First-principles data

| Crystal | Symmetry | Theory | Remark | Excess enthalpy over a mechanical mixture of C2/m Zn$_{2}$HfO$_{4}$ and C2/m Mg$_{2}$HfO$_{4}$ [meV/atom] |
|---|---|---|---|---|
| MgZnHfO$_{4}$ | No. 8 | HSE06 | doubtful: it includes the strain energy of another functional's geometry | 2.311 |